DFT results

compound  case  functional  remark  gas-phase ΔEel part of the activation Gibbs energy at 25 °C [kJ/mol]  continuum solvation component of the Gibbs free energy barrier at 25 °C [kJ/mol]  zero-point vibrational energy (ZPVE) contribution to the Gibbs energy of activation at 25 °C [kJ/mol]  thermal enthalpy contribution to the Gibbs free energy of activation at 25 °C [kJ/mol]  −TΔS‡ at 25 °C [kJ/mol]
the aqueous cleavage of the Si-N bond of Si(NH2)2F-NHSiH3 (a cluster model of silicon nitride) by HF  no further explicit waters, etchant at 1 mol/L, associative path  ωB97M-V/SMD//B3LYP-D4  this method missed its lab check; probably overstates the barrier, as another protonated group would leave first; ωB97M-V's Si-N barriers are far below those from measured etch rates  114.1  26.8  -13.2  0.5  -2.2
Ge-Ge bond breaking by HF in aqueous germanium etching (cluster model GeHF2-GeH3)  with 3 extra explicit water molecules and 1 M etchant, via an associative route  ωB97M-V/SMD//B3LYP-D4  this method missed its lab check; the vibrations don't confirm a saddle; ωB97M-V's barriers for Ge and SiGe are far above those from measured etch rates  131.0  -11.8  -3.3  3.4  42.0
the aqueous cleavage of the Si-O bond of Si(SiH3)3-OH (a cluster model of silicon) by H3PO4  3 further explicit waters, etchant at 1 mol/L, direct path with no adduct  ωB97M-V/SMD//B3LYP-D4  this method missed its lab check  -58.3  59.3  0.6  -1.2  57.0
water-induced Si–Si bond scission in the SiH2(SiH3)-SiH3 cluster model of silicon in aqueous solution  extra explicit H2O: 3, medium: pure water, mechanism: direct with no adduct  ωB97M-V/SMD//B3LYP-D4  this method missed its lab check  163.9  -67.2  -8.1  -0.9  43.0
aqueous cleavage of the Zn-O bond of Zn(OH)(H2O)2-OIn(OH)2(H2O) (a cluster model of an oxide of In, Ga, Zn or Sn, such as IGZO or ITO) by F⁻  3 additional explicit H₂O, etchant at 1 mol L⁻¹, path starting with binding of the new group at the metal center  ωB97M-V/SMD//B3LYP-D4  this method missed its lab check; the metal has fewer neighbors than in many solids, so may react far more easily than its film; the metal may hold too few waters; ωB97M-V's barriers on metals are below measured ones; forms with a further bridge, which can be much lower, were left out  72.6  -32.4  -2.2  0.2  -3.6
breaking of the Si-O bond in a cluster model of SiO2, Si(OSiH3)2F-OSiH3, on reaction with H2SO4 in the aqueous phase  reactants plus 3 explicit H2O, preformed etchant complex conc. 1 M, associative mechanism  ωB97M-V/SMD//B3LYP-D4  this method missed its lab check  -62.1  61.1  10.4  -3.2  69.0
the aqueous cleavage of the Si-O bond of SiF3-OSiH3 (a cluster model of SiO2) by H2F3⁻  3 further explicit waters, etchant at 1 mol/L, associative path  ωB97M-V/SMD//B3LYP-D4  this method missed its lab check  61.2  -42.3  0.5  -2.3  7.5
cleavage of the Si–O bond by aqueous F⁻ in the Si(OH)3-OSiH3 cluster model of SiO2  with 2 extra explicit water molecules and 1 M etchant, via an associative route  ωB97M-V/SMD//B3LYP-D4  this method missed its lab check  40.7  3.8  -2.8  0.2  2.6
the aqueous cleavage of the Si-N bond of Si(OH)3-NHSi(CH3)3 (a cluster model of SiCN) by F⁻  3 further explicit waters, etchant at 1 mol/L, associative path  ωB97M-V/SMD//B3LYP-D4  this method missed its lab check; ωB97M-V's Si-N barriers are far below those from measured etch rates  -65.8  54.0  11.7  -9.1  77.7
aqueous cleavage of the Si-F bond of Si(OSiH3)(OH)2-F (a cluster model of fluorinated SiO2) by acid hydrolysis with H3O⁺  with 3 extra explicit water molecules and 1 M etchant, via an associative route  ωB97M-V/SMD//B3LYP-D4  this method missed its lab check; probably too high, as the hydronium must stay beside the bond  87.2  -52.1  7.5  -7.2  66.0
rupture of the Si–N linkage upon HF2⁻ attack on Si(NHSiH3)(NH2)2–NHSiH3 (a molecular model of silicon nitride) in aqueous media  with 3 extra explicit water molecules and 1 M etchant, via an associative route  ωB97M-V/SMD//B3LYP-D4  this method missed its lab check; probably overstates the barrier, as another protonated group would leave first; ωB97M-V's Si-N barriers are far below those from measured etch rates  67.2  14.4  -16.2  -0.7  1.4
aqueous cleavage of the In-N bond of [In(OH)3-NH2]⁻ (a cluster model of InN in an alkali) by H2O2 (keeping its O-O bond)  3 additional explicit H₂O, etchant at 1 mol L⁻¹, path starting with binding of the new group at the metal center  ωB97M-V/SMD//B3LYP-D4  this method missed its lab check; the metal has fewer neighbors than in many solids, so may react far more easily than its film; the metal may hold too few waters; ωB97M-V's barriers on metals are below measured ones  26.6  10.7  -2.6  -0.3  0.4
aqueous cleavage of the B-O bond of B(OH)2-OPO(OH)2 (a cluster model of borophosphosilicate glass) by OH⁻  with 3 extra explicit water molecules and 1 M etchant, via an associative route  ωB97M-V/SMD//B3LYP-D4  this method missed its lab check  17.1  5.1  -1.2  -1.8  4.6
the aqueous cleavage of the Si-Si bond of Si(BH3⁻)(SiH3)(OH)-SiH3 (a cluster model of silicon with boron) by F⁻  3 further explicit waters, etchant at 1 mol/L, direct path with no adduct  ωB97M-V/SMD//B3LYP-D4  this method missed its lab check; continuum solvation is poor at so high a charge  199.8  -181.3  5.3  0.0  54.6
aqueous-phase reaction Ge(SiH3)2(OH)-GeH3 + HF2⁻ (Ge–Ge cleavage, SiGe cluster model)  direct mechanism with no adduct intermediate, 3 additional explicit waters, etchant concentration 1 mol/L  ωB97M-V/SMD//B3LYP-D4  this method missed its lab check; ωB97M-V's barriers for Ge and SiGe are far above those from measured etch rates  44.4  42.3  -5.2  -0.2  52.9
aqueous cleavage of the Si-O bond of Si(OH)2-O in the ring Si(OH)2O(Si(OH)2O) (a cluster model of strained SiO2) by H3PO4  with 3 extra explicit water molecules and 1 M etchant, via an associative route  ωB97M-V/SMD//B3LYP-D4  this method missed its lab check  -146.7  96.4  5.4  -7.0  71.6
the aqueous cleavage of the Hf-O bond of Hf(OH)3-OAl(OH)2(H2O) (a cluster model of doped or mixed HfO2) by F⁻  3 further explicit waters, etchant at 1 mol/L, a path on which the metal first binds the new group  ωB97M-V/SMD//B3LYP-D4  this method missed its lab check; the metal has fewer neighbors than in many solids, so may react far more easily than its film; the metal may hold too few waters; ωB97M-V's barriers on metals are below measured ones; forms with a further bridge, which can be much lower, were left out  66.9  -16.4  2.3  -4.4  8.7
Si-N bond scission by aqueous H3PO4 in Si(NH2)3-N(SiH3)2 (a model cluster for Si3N4)  with 3 extra explicit water molecules and 1 M etchant, via an associative route  ωB97M-V/SMD//B3LYP-D4  this method missed its lab check; probably overstates the barrier, as another protonated group would leave first; ωB97M-V's Si-N barriers are far below those from measured etch rates  151.0  -70.5  -12.3  -4.1  9.1
water-induced Si–Si bond scission in the SiH2(OH)-SiH2SiH3 cluster model of silicon in aqueous solution  extra explicit H2O: 3, medium: pure water, mechanism: direct with no adduct  ωB97M-V/SMD//B3LYP-D4  this method missed its lab check  96.0  -52.4  5.0  -1.9  44.3
Al–O bond cleavage in the aluminum silicate cluster model Al(OH)2(H2O)–OSi(OH)3 by HF with H3O⁺ in aqueous solution  3 more waters included explicitly, 1 mol dm⁻³ etchant with its components already associated, metal first takes up the new ligand  ωB97M-V/SMD//B3LYP-D4  this method missed its lab check; the metal has fewer neighbors than in many solids, so may react far more easily than its film; the metal may hold too few waters; ωB97M-V's barriers on metals are below measured ones; forms with a further bridge, which can be much lower, were left out  125.6  -50.6  -2.6  -5.3  9.5
aqueous cleavage of the Ge-Ge bond of GeH2(GeH3)-GeH3 (a cluster model of germanium) by HO2⁻ (keeping its O-O bond)  direct mechanism with no adduct intermediate, 3 additional explicit waters, etchant concentration 1 mol/L  ωB97M-V/SMD//B3LYP-D4  this method missed its lab check; ωB97M-V's barriers for Ge and SiGe are far above those from measured etch rates  3.9  62.4  -10.0  1.8  47.5
aqueous cleavage of the Zn-O bond of Zn(OH)(H2O)2-OGa(OH)2(H2O) (a cluster model of an oxide of In, Ga, Zn or Sn, such as IGZO or ITO) by water  hydrolysis in pure water, 3 additional explicit water molecules  ωB97M-V/SMD//B3LYP-D4  this method missed its lab check; the metal has fewer neighbors than in many solids, so may react far more easily than its film; the metal may hold too few waters; ωB97M-V's barriers on metals are below measured ones; forms with a further bridge, which can be much lower, were left out  94.0  -70.2  2.5  -2.2  5.2
the aqueous cleavage of the Ge-Te bond of GeH2(OH)-TeGeH3 (a cluster model of GeTe) by HCl  3 further explicit waters, etchant at 1 mol/L, its parts already together, direct path with no adduct  ωB97M-V/SMD//B3LYP-D4  this method missed its lab check  -37.2  33.7  8.0  2.0  49.9
the aqueous cleavage of the In-O bond of In(OH)2(H2O)-OZn(OH)(H2O)2 (a cluster model of an oxide of In, Ga, Zn or Sn, such as IGZO or ITO) by HF with H3O⁺  3 further explicit waters, etchant at 1 mol/L, its parts already together, a path on which the metal first binds the new group  ωB97M-V/SMD//B3LYP-D4  this method missed its lab check; the metal has fewer neighbors than in many solids, so may react far more easily than its film; the metal may hold too few waters; ωB97M-V's barriers on metals are below measured ones; forms with a further bridge, which can be much lower, were left out  63.4  -8.3  -14.0  -3.7  6.9
the aqueous cleavage of the Si-N bond of Si(NH2)2(OH)-NHSiH3 (a cluster model of silicon nitride) by H3PO4  3 further explicit waters, etchant at 1 mol/L, associative path  ωB97M-V/SMD//B3LYP-D4  this method missed its lab check; probably overstates the barrier, as another protonated group would leave first; ωB97M-V's Si-N barriers are far below those from measured etch rates  83.0  -19.0  -12.7  -3.3  7.8
F⁻-induced Hf–N scission under aqueous conditions in the Hf(OH)3-NH2 cluster model of an oxidized hafnium nitride surface  3 additional explicit H₂O, etchant at 1 mol L⁻¹, path starting with binding of the new group at the metal center  ωB97M-V/SMD//B3LYP-D4  this method missed its lab check; the metal has fewer neighbors than in many solids, so may react far more easily than its film; the metal may hold too few waters; ωB97M-V's barriers on metals are below measured ones  -2.6  43.3  2.0  -2.9  6.1
aqueous Ge–Si oxidation reaction between H2O2 and the Ge(SiH3)(OH)2–SiH3 molecular cluster model of SiGe  with 3 extra water molecules treated explicitly, 1 mol L⁻¹ etchant, oxidation via a multistep mechanism  ωB97M-V/SMD//B3LYP-D4  this method missed its lab check; ωB97M-V's barriers for Ge and SiGe are far above those from measured etch rates  -45.7  68.5  2.1  -5.6  65.5
the aqueous cleavage of the Ge-F bond of [GeF4-F]⁻ by water (helped by HF)  3 further explicit waters, etchant at 1 mol/L, associative path  ωB97M-V/SMD//B3LYP-D4  this method missed its lab check  -20.7  93.2  -8.9  -2.5  3.3
H3O⁺-mediated Si–O bond hydrolysis in SiF3–OSiH3 (SiO2 cluster model) in aqueous solution  with 3 extra explicit water molecules and 1 M etchant, via an associative route  ωB97M-V/SMD//B3LYP-D4  this method missed its lab check; probably too high, as the hydronium must stay beside the bond  128.4  -133.1  9.7  -7.7  69.7
aqueous Si(OH)3-C(SiH3)3 + HF reaction (Si-C cleavage, SiC or SiCO cluster model)  with 3 extra explicit water molecules and 1 M etchant, via an associative route  ωB97M-V/SMD//B3LYP-D4  this method missed its lab check; rough, as its top isn't a saddle  96.1  -38.8  3.2  0.1  48.0
Si-O bond breaking by HF2⁻(aq) in SiO2 modeled as a Si(OH)3-OSiH3 cluster  with 3 extra explicit water molecules and 1 M etchant, via an associative route  ωB97M-V/SMD//B3LYP-D4  this method missed its lab check  -91.4  69.6  10.3  -3.4  59.5
NbO(OH)2–ONbO(OH)2 + H2O (aqueous Nb–O cleavage, Nb2O5 cluster model)  hydrolysis in pure water, 3 additional explicit water molecules  ωB97M-V/SMD//B3LYP-D4  this method missed its lab check; the metal has fewer neighbors than in many solids, so may react far more easily than its film; the metal may hold too few waters; ωB97M-V's barriers on metals are below measured ones; forms with a further bridge, which can be much lower, were left out  16.1  50.8  -11.3  0.7  -3.5